Calculated properties

K6CdF8 [Fm-3m] by r²SCAN -> vibrational free energy F_vib at T = 50 K 33 meV/atom, vibrational free energy F_vib at T = 100 K 29 meV/atom, vibrational free energy F_vib at T = 200 K 11 meV/atom, vibrational free energy F_vib at T = 298 K -17 meV/atom, vibrational free energy F_vib at T = 600 K -147 meV/atom, vibrational free energy F_vib at T = 1000 K -379 meV/atom